DFT results

Crystal  Space group  Theory  Remark  Computed absorption onset relative to the band gap [eV]  Photon energy at which the direct absorption coefficient reaches 10 μm⁻¹ [eV]  Linear absorption coefficient (direct transitions, 589 nm) [per μm]  η<sub>max</sub> of an ideal 0.5 μm thick solar cell (direct transitions only) [%]
LaCrO4  P21/c  r2SCAN+U shifted to the HSE06 gap  -  0.11  2.51  0.00  9.8
K<sub>3</sub>AgNi<sub>2</sub>F<sub>9</sub>  C2/m, No. 12  r2SCAN+U shifted to the HSE06 gap  -  0.02  2.46  3.8  21.8
SrZn<sub>2</sub>N<sub>2</sub>  P-3m1, No. 164  r2SCAN shifted to the HSE06 gap  -  0.03  3.02  5.3  28.2
CsHgF<sub>4</sub>  C2/c, No. 15  r2SCAN shifted to the HSE06 gap  -  0.02  2.36  0.00  4.1
Cs4OBr2  I4/mmm  r2SCAN+rVV10 shifted to the HSE06 gap  -  1.80  5.98  0.050  4.1
Li2ZrSe3  C2/m  r2SCAN shifted to the HSE06 gap  -  0.61  2.48  0.052  11.6
CsHgPdF<sub>5</sub>  Imma, No. 74  r2SCAN shifted to the HSE06 gap  -  1.09  5.10  0.00  1.6
CdGa<sub>2</sub>Po<sub>4</sub>  I-4, No. 82  r2SCAN+rVV10 shifted to the HSE06 gap  -  0.08  1.92  30  22.3
ScNpMoO6  P42nm  r2SCAN shifted to the HSE06 gap  -  0.01  2.00  38  23.4
Ca<sub>3</sub>Bi<sub>2</sub>Te<sub>6</sub>  R-3m, No. 166  r2SCAN shifted to the HSE06 gap with spin–orbit coupling  -  0.00  1.13  31  6.3
RbLiNbBr<sub>6</sub>  P-31c, No. 163  r2SCAN+rVV10 shifted to the HSE06 gap  -  0.01  1.65  0.00  10.4
ordered InI<sub>0.25</sub>Cl<sub>0.75</sub>  Cmmm, No. 65  r2SCAN+rVV10 shifted to the HSE06 gap  -  0.29  2.62  4.5  24.2
TlCm<sub>3</sub>O<sub>6</sub>  Cmc2<sub>1</sub>, No. 36  r2SCAN shifted to the HSE06 gap  -  0.32  3.43  0.49  17.0
Tl<sub>3</sub>Sc<sub>2</sub>CrS<sub>6</sub>  C2/m, No. 12  r2SCAN shifted to the HSE06 gap  -  0.87  2.69  3.3  15.8
Ag<sub>2</sub>BeSnS<sub>4</sub>  I-4, No. 82  r2SCAN shifted to the HSE06 gap  -  0.10  2.96  0.49  18.2
DyTmAg<sub>2</sub>Se<sub>4</sub>  Cmm2, No. 35  r2SCAN shifted to the HSE06 gap  4f levels left out  0.53  3.07  0.0084  11.1
Mg4SnSi  R-3m  r2SCAN shifted to the HSE06 gap  -  1.27  2.29  1.7  1.1
TlCrGeSe<sub>3</sub>  P2<sub>1</sub>/m, No. 11  r2SCAN+rVV10 shifted to the HSE06 gap  -  0.41  1.76  29  6.5
Sr<sub>2</sub>ZrSe<sub>4</sub>  Pbam, No. 55  r2SCAN+rVV10 shifted to the HSE06 gap  -  0.44  2.83  1.3  17.0
Tl<sub>2</sub>TeAt<sub>4</sub>  I4/mmm, No. 139  r2SCAN+rVV10 shifted to the HSE06 gap  -  0.48  2.39  1.2  17.0
AgGaP2Se6  P-31c  r2SCAN+rVV10 shifted to the HSE06 gap  -  0.42  2.30  3.0  20.1
LiSb<sub>3</sub>O<sub>4</sub>I<sub>2</sub>  Amm2, No. 38  r2SCAN shifted to the HSE06 gap  -  0.63  3.06  0.00  5.6
BiInSe  Pnma, No. 62  r2SCAN+rVV10 shifted to the HSE06 gap  -  0.16  1.72  19  27.2
lithium strontium uranium sulfide LiSr₂US₅  Cmc2₁  r2SCAN shifted to the HSE06 gap  -  0.30  3.00  0.00  13.2